| formula | system | theory | remark | result |
|---|---|---|---|---|
| Ru(0001)-(2×2) with 0.25 ML of O in hcp sites | Ru atom (bonded to 4 O) of intact adsorbed RuO4, θ = 0.99 nm⁻² | r2SCAN+rVV10 | partly dissociated, with a bond stretched by over 18%; at best metastable, as a reacted form is lower | shortest bond length Ru-O 1.65 Å; longest bond length Ru-O 1.99 Å; height above the adsorbate-free surface's top heavy atom 1.5 Å |
| fluorinated monoclinic HfO2(-111) surface (18.3 F/nm²) | Ru atom (bonded to 4 O) of intact adsorbed RuO4, θ = 0.76 nm⁻² | r2SCAN+rVV10 | the surface is metastable, as it has a lower form; a bond of the surface opens | shortest bond length Ru-O 1.67 Å; longest bond length Ru-O 1.72 Å; height above the adsorbate-free surface's top heavy atom 1.5 Å |
| Si(111) slab with every first-layer Si singly terminated by H | Ru atom (in H2O4Ru; bonded to 4 O, and to 3 Si of the surface) of reacted RuO4 (split into Ru (on Si), 2 × OH (with H from the slab, on Si) and 2 × O (on Si)), θ = 0.87 nm⁻² | r2SCAN+rVV10 | other products may be lower | shortest bond length Ru-O 2.19 Å; longest bond length Ru-O 2.22 Å; shortest bond length Ru-Si (to the surface) 2.39 Å; longest bond length Ru-Si (to the surface) 2.49 Å; height above the adsorbate-free surface's top heavy atom 1.2 Å |
| clean TiN(100) | Ru atom (in O3Ru; bonded to 3 O, and to N of the surface) of the adsorbed product of the step RuO4 → RuO3* + O*, θ = 0.86 nm⁻² | r2SCAN+rVV10 | may be in another magnetic state; the product may have lower forms | shortest bond length Ru-O 1.96 Å; longest bond length Ru-O 1.99 Å; bond length Ru-N (to the surface) 2.07 Å; height above the adsorbate-free surface's top heavy atom 1.9 Å |